[r2SCAN+rVV10] tetragonal Ag1 Na2 P1 Se4 (space group I-4, tetragonal): nearest neighbours (P–Se) = 2.22 Å, nearest neighbours (Ag–Se) = 2.66 Å, nearest neighbours (Na–Se) = 2.89 Å